{"compound": "Pd4Cu2Ag", "space_group": "R-3m", "method": "r2SCAN", "imaginary part of the interband dielectric function at 3 eV": 10, "imaginary part of the interband dielectric function at 5 eV": 5.5}
{"compound": "BaIn", "space_group": "Pmma", "method": "r2SCAN", "E_form [eV/atom]": -0.55}
{"compound": "Ca2CdSbP", "space_group": "Cmc21", "method": "r²SCAN+rVV10", "electric field gradient Vzz at P [×10²¹ V/m²]": 4.72, "EFG asymmetry parameter η at the P site": 0.21}
{"compound": "LaAuSe2", "space_group": "No. 57", "method": "r²SCAN+rVV10", "La 5d orbital occupancy per atom": 1.8, "La 4f orbital occupancy per atom": 0.2, "occupied La 4f band center relative to the valence band maximum [eV]": -1.47, "Au 5d orbital occupancy per atom": 9.6, "occupied Au 5d band center relative to the valence band maximum [eV]": -3.72, "Se 4p orbital occupancy per atom": 4.6}
{"compound": "ZnPtTeO6", "space_group": "No. 163", "method": "r²SCAN shifted to the HSE06 gap", "lowest photon energy with direct absorption coefficient α_dir ≥ 1 μm⁻¹ [eV]": 4.04, "computed optical absorption onset relative to Eg [eV]": 0.72, "lowest photon energy with direct absorption coefficient α_dir ≥ 10 μm⁻¹ [eV]": 4.36, "direct absorption coefficient at 589 nm [per μm]": 0.00, "maximum theoretical PV efficiency for a 0.5-micrometer-thick absorber (direct absorption only) [%]": 0.0}
{"compound": "Ba2InIrO6", "space_group": "No. 225", "method": "r2SCAN", "mean atoms-in-molecules (AIM) charge on Ba [e]": 1.59, "mean atoms-in-molecules (AIM) charge on In [e]": 2.03, "mean atoms-in-molecules (AIM) charge on Ir [e]": 2.03, "mean atoms-in-molecules (AIM) charge on O [e]": -1.21}
{"compound": "RaGdB12", "space_group": "P4/mmm", "method": "r2SCAN", "volume per atom [Å3/atom]": 10.6}
{"compound": "GeIrS3", "space_group": "No. 11", "method": "r²SCAN+rVV10", "imaginary part of the interband dielectric function at 0.5 eV": 3.8, "imaginary part of the interband dielectric function at 0.75 eV": 7.5, "imaginary part of the interband dielectric function at 1 eV": 8.2, "imaginary part of the interband dielectric function at 1.25 eV": 11, "imaginary part of the interband dielectric function at 1.5 eV": 10, "imaginary part of the interband dielectric function at 2 eV": 11}
{"compound": "Na2Cu(CO3)(PO4)", "space_group": "P21/m", "method": "HSE06", "computed bandgap energy [eV]": 2.30}
{"compound": "PbInCl3", "space_group": "No. 148", "method": "r²SCAN+rVV10", "effective mass of electrons [m_0]": 1.40}
{"compound": "KLiPuBr5", "space_group": "No. 15", "method": "r²SCAN+rVV10", "volume per atom [Å3/atom]": 33.8}
{"compound": "Ag2Zn", "space_group": "No. 12", "method": "r2SCAN", "mean imaginary part of the interband dielectric function from 800 to 2500 nm": 30}
{"compound": "Hf2FeCo", "space_group": "No. 123", "method": "r2SCAN", "mean atoms-in-molecules (AIM) charge on Hf [e]": 1.32, "mean atoms-in-molecules (AIM) charge on Fe [e]": -1.30, "mean atoms-in-molecules (AIM) charge on Co [e]": -1.35}
{"compound": "Y2NiPd3Al4", "space_group": "P-4m2", "method": "r2SCAN", "N_4d(EF) of Y in states/(eV·Y atom)": 1.03, "N_3d(EF) of Ni in states/(eV·Ni atom)": 0.75, "N_4d(EF) of Pd in states/(eV·Pd atom)": 0.25, "N_3p(EF) of Al in states/(eV·Al atom)": 0.60}
{"compound": "RbOsO4F", "space_group": "No. 12", "method": "r2SCAN", "electron effective mass along a direction 16° from [10−1] [m_0]": 21, "electron effective mass along a direction 8° from [101] [m_0]": 28}
{"compound": "ordered Zr0.5Ti0.5Sb0.5As0.5", "space_group": "No. 186", "method": "r2SCAN", "volume-specific absorption cross-section σ_abs/V of a small sphere in H₂O (400–700 nm) [μm²/μm³]": 13, "volume-specific absorption cross-section σ_abs/V of a small sphere in H₂O (700–1350 nm) [μm²/μm³]": 5.6}